With MACE-MPA-0 (machine-learned potential), we obtain for the Ti-Al compound TiAl (Cmcm) a highest zone-centre vibration of the computed cell of 362.2 cm⁻¹. Calculations on ZnIr2Sn2 (P-3m1) with vdW-DF2 yield an energy of formation of -0.03 eV/atom. Calculations on rhombohedral BiAlO<sub>3</sub> (R3c) (sheared by +2.25% between the [1-100] and [11-20] axes) with DD-RSH-CAM yield a computed band gap of 4.59 eV. With HSE, we obtain for Na<sub>2</sub>SrGeI<sub>6</sub> (R3) (in the Na<sub>2</sub>SrSnI<sub>6</sub> lattice) a computed band gap of 3.76 eV. Calculations on MgYAu2Cd2 (P-3m1) (+1.5% biaxial strain in the (0001) plane) with HSE12 yield a density of states within about 0.2 eV of the Fermi level of 0.371 states/eV per atom, an energy relative to the unstrained cell of 5.901 meV/atom and a mean in-plane stress, positive in tension of 2.881 GPa. Calculations on MgAl2O4 spinel (Fd-3m) with GGA-PBEsol yield a mean electronic relative permittivity of 3.084, a long-wavelength refractive index (mean over directions) of 1.756 and a birefringence (extraordinary less ordinary index) of 0.000. Experimentally, MgAl2O4 (Fd-3m) has an electronic permittivity of 2.95 (square of refractive index, labelled sodium D line) and a refractive index of 1.719 (spinel, at 589 nm, artificial). Calculations on MnFeIn2 (Fm-3m) with HSE (remark: without LO-TO splitting) yield a top optical phonon of 164 cm-1. With PBEsol on HSE06 bands + spin-orbit coupling, we obtain for InAl<sub>2</sub>P<sub>3</sub> (indium aluminum phosphide) (P3m1) (biaxially strained by +0.5% in the (0001) plane) an electron mobility at 300 K (mean over directions) of 314.2 cm²/(V s), an electron mobility at 300 K (in the strained plane, on average) of 333.4 cm²/(V s), an electron mobility at 300 K (normal to the strained plane) of 275.8 cm²/(V s), a hole mobility at 300 K (mean over directions) of 108.5 cm²/(V s), a hole mobility at 300 K (in the strained plane, on average) of 152.2 cm²/(V s) and a hole mobility at 300 K (normal to the strained plane) of 21.05 cm²/(V s). Calculations on CaBeSbH (P3m1) with TASK yield a hole mass (harmonic mean over directions) of 0.281 m_e. With r2SCAN+D4, we obtain for Ag2In (Cm) a volume of 18.8 Å³/atom. With HSE12s, we obtain for the Ca-Cu compound CaCu (Pm-3m) a density of states within about 0.2 eV of the Fermi level of 0.743 states/eV per atom and a mean Fermi velocity of 6.327 10⁵ m/s. Calculations on RbCaH<sub>2</sub>F (P4/mmm) (ε_[100] = +1.6%, uniaxial) with DSH yield a computed smallest direct gap of 6.177 eV. Calculations on the Ti-Ru-Al compound TiRuAl<sub>2</sub> (F-43m) (biaxially strained by +2.4% in the (001) plane) with r²SCAN yield an energy relative to the unstrained cell of 5.733 meV/atom and a mean in-plane stress, positive in tension of 2.939 GPa. With optB88-vdW, we obtain for half-Heusler ZrRhBi (+2% biaxial strain parallel to (001), zero out-of-plane strain) an energy relative to the unstrained cell of 14.79 meV/atom and a mean in-plane stress, positive in tension of 5.110 GPa. With PET-OMat-S+D3(BJ) (machine-learned potential), we obtain for BiTeS<sub>2</sub> (C2) an energy of formation of -0.21 eV/atom. With HSE, we obtain for the W-Ru-Cu compound WRu<sub>2</sub>Cu (Pmmm) a lowest optical phonon at the zone centre (negative if imaginary) of 77.03 cm⁻¹. With MVS, we obtain for the Rh-Al compound Rh<sub>2</sub>Al<sub>3</sub> (P-3m1) a density of states within about 0.2 eV of the Fermi level of 0.555 states/eV per atom. Calculations on YMnSi (yttrium manganese silicide) (P4/nmm) with HSE yield a density of states within about 0.2 eV of the Fermi level of 0.306 states/eV per atom, a spin polarisation near the Fermi level of -60.56 % and a largest spin moment on one atom of 4.212 μB. Calculations on Ni2SiO4 (Fd-3m) (+1.6% biaxial strain in the (110) plane) with HSE yield a density of 5.239 g/cm³, a mean distance to the nearest neighbour of 1.778 Å, a shortest distance from Si to its first shell of neighbours of 1.661 Å, a longest distance from Si to its first shell of neighbours of 1.663 Å and a strain normal to the (110) plane of -1.244 %. In experiments on unstrained Ni2SiO4 (γ (spinel), Fd-3m), the density is 5.348 g/cm³ (296 K, X-ray diffraction). Calculations on Ti<sub>2</sub>VSi<sub>2</sub> (titanium vanadium silicide) (P4/mbm) with r²SCAN yield an energy of formation of -0.75 eV/atom. With r2SCAN+SOC, we obtain for CaZn<sub>2</sub>AlSi (calcium zinc aluminum silicide) (I-4m2) a volume of 18.1 Å³/atom. With GGA-PBEsol, we obtain for ordered In<sub>0.4</sub>Al<sub>0.6</sub>Sb (R3m) an energy of formation of -0.09 eV/atom. Calculations on ordered Sc<sub>0.75</sub>Al<sub>0.25</sub>N (Pm-3m) with GGA-PBEsol (remark: without LO-TO splitting) yield a top optical phonon of 560 cm-1. Calculations on In<sub>2</sub>Al<sub>2</sub>P<sub>3</sub>As (R3m) (+2% uniaxial deformation along [0001], cell otherwise fixed) with r²SCAN (remark: doubtful) yield a static permittivity of 11.5. Calculations on the Ni-In-Sn compound Ni<sub>3</sub>In<sub>2</sub>Sn (P6/mmm) with r²SCAN yield a resistivity from phonons at 300 K (in the basal plane) of 18.56 μΩ cm, a resistivity from phonons at 300 K (along c) of 4.597 μΩ cm, an electron-phonon coupling constant λ of 0.204 and an electrons' mean free path at 300 K of 14.44 nm. Calculations on LiSc<sub>2</sub>O<sub>3</sub>H (Immm) with r²SCAN yield a bulk modulus of 170 GPa. Calculations on monoclinic ReW₂S₅Te (Cm) with r2SCAN+D3(BJ) yield a volume of 19.5 Å³/atom. With PBEsol+D3(BJ), we obtain for CdPSeS<sub>2</sub> (C2/m) an energy of formation of -0.42 eV/atom. Calculations on Hf<sub>2</sub>SnS<sub>2</sub>Se<sub>4</sub> (P3m1) with rVV10 yield an energy of formation of -1.05 eV/atom. Calculations on In<sub>2</sub>Ga<sub>2</sub>PSb<sub>3</sub> (Cm) (under 6 GPa) with LDA yield a volume of 26.0 Å³/atom. With PET-OMat-S (machine-learned potential), we obtain for SnSi5C6 (P1) a transverse speed of sound in a polycrystal of 5.926 km/s and an elastic Debye temperature of 854.4 K. With r²SCAN, we obtain for HfTiSi (P4/nmm) a phonon-limited resistivity at 300 K of 34.0 μΩ cm.